{"formula": "(310)-oriented orthorhombic Bi2GeO5 surface", "sg": "Cmc2_1", "xc": "r²SCAN", "surface energy [J/m2]": 0.72}
{"formula": "tetragonal Mn2YSi2", "sg": "I4/mmm", "xc": "r²SCAN", "shear modulus [GPa]": 90, "Young's modulus [GPa]": 219}
{"formula": "monoclinic RhCo4", "sg": "P2_1/m", "xc": "r²SCAN", "formation energy [eV/atom]": 0.02}
{"formula": "tetragonal SrLiN", "sg": "P4_2/mmc", "xc": "r²SCAN", "net magnetic moment [μB/atom]": 0.00}